Ni2Ge3Si (space group Aem2), at 3 gigapascals; MACE-MPA-0 (machine-learned potential); atomic volume: 14.4 Å^3/atom
BaIrPtO6 (space group P312), -0.5% biaxial strain in the (0001) plane; MACE-MPA-0 (machine-learned potential); atomic volume: 15.9 Å^3/atom